According to DFT (PBEsol), Mg2CdZnO4 (space group R-3m) has a lattice constant a of 3.072 Å, a lattice constant c of 30.38 Å, a density of 5.825 g/cm³ and a mean distance to the nearest neighbour of 2.149 Å.